GGA-PBEsol predicts that InAuPdSn [#156] has a lowest optical phonon at the zone centre (negative if imaginary) of 83.61 cm⁻¹, a resistivity from phonons at 300 K (in the basal plane) of 10.21 μΩ cm, a resistivity from phonons at 300 K (along c) of 21.96 μΩ cm, an electron-phonon coupling constant λ of 0.586 and an electrons' mean free path at 300 K of 8.725 nm. GGA-PBEsol predicts that antifluorite Na2Se [Fm-3m] (-1% biaxial strain in the (110) plane) has a density of 2.698 g/cm³, a mean distance to the nearest neighbour of 2.912 Å, a shortest distance from Se to its first shell of neighbours of 2.912 Å, a longest distance from Se to its first shell of neighbours of 2.934 Å and a strain normal to the (110) plane of 0.675 %. In experiments on unstrained Na2Se (Fm-3m), the density is 2.62 g/cm³ (298 K).